DFT results

formula  space group  functional  result
La6Cu2C  P21/c  r²SCAN  heat of formation -0.12 eV atom⁻¹
Rb2AgEuCl6  No. 225  r²SCAN+rVV10  volume 29.9 A^3/atom